Calculated properties

1. trigonal HfTiS<sub>2</sub>Se<sub>2</sub> in No. 164, (0001)-plane biaxial strain: +1%, cell clamped out of plane: r2SCAN+rVV10 DOS within ~0.2 eV of E<sub>F</sub> 0.211 states/eV per atom
2. cubic Hf<sub>2</sub>CrMn in No. 225, uniaxial [111] strain of -1%: r2SCAN meta-GGA DOS within ~0.2 eV of E<sub>F</sub> 0.589 states/eV per atom, average v<sub>F</sub> 3.515 10⁵ m/s, spin polarization around the Fermi energy -73.07 %, largest atomic spin magnetic moment 2.863 μB, strain-induced change in total energy 0.865 meV atom⁻¹, applied uniaxial stress (σ > 0 for tension) -1.664 GPa
3. BaPdPb3 in I4mm: BEEF-vdW (remark: doubtful) DOS within ~0.2 eV of E<sub>F</sub> 0.418 states/eV per atom
4. cubic MgNbCo<sub>2</sub> in No. 225: LAK DOS within ~0.2 eV of E<sub>F</sub> 0.888 states/eV per atom, average v<sub>F</sub> 2.461 10⁵ m/s, spin polarization around the Fermi energy -24.35 %, largest atomic spin magnetic moment 1.307 μB
5. hexagonal BiTe in No. 194: OFR2 (remark: doubtful) DOS within ~0.2 eV of E<sub>F</sub> 0.825 states/eV per atom, E − E<sub>rocksalt</sub> 205.3 meV atom⁻¹
6. Ge2S2SeTe in Pm, +1.5% biaxial strain in the (100) plane: HSE06+D3(BJ) DOS within ~0.2 eV of E<sub>F</sub> 0.200 states/eV per atom
7. HfTiSe2Te2 in P-3m1: DFT-LDA (remark: doubtful) DOS within ~0.2 eV of E<sub>F</sub> 0.484 states/eV per atom
8. rhombohedral Sc<sub>4</sub>Ru in No. 166: PBEsol+SOC DOS within ~0.2 eV of E<sub>F</sub> 1.135 states/eV per atom
9. tetragonal NbCrN in No. 129, -0.8% (100) biaxial strain: DFT-LDA DOS within ~0.2 eV of E<sub>F</sub> 0.379 states/eV per atom
10. trigonal TiMnTe<sub>4</sub> in No. 164, +3% (0001) biaxial strain: BEEF-vdW DOS within ~0.2 eV of E<sub>F</sub> 0.637 states/eV per atom, spin polarization around the Fermi energy 28.32 %, largest atomic spin magnetic moment 3.315 μB, MAE (positive for easy axis) 0.345 meV atom⁻¹, uniaxial magnetocrystalline anisotropy constant K<sub>u</sub> (positive for easy axis) 1.915 MJ/m³, orbital magnetic moment of the most magnetic element 0.077 μB
11. monoclinic Sr<sub>4</sub>CuAg<sub>3</sub>Zn<sub>2</sub> in No. 8, +2% (001) biaxial strain: r2SCAN meta-GGA DOS within ~0.2 eV of E<sub>F</sub> 0.481 states/eV per atom, strain-induced change in total energy 4.733 meV atom⁻¹, half-trace of the in-plane stress tensor (compression negative) 1.304 GPa
12. 2Ha-TaSe<sub>2</sub>, uniaxial [11-20] strain of -2%: OFR2 DOS within ~0.2 eV of E<sub>F</sub> 0.806 states/eV per atom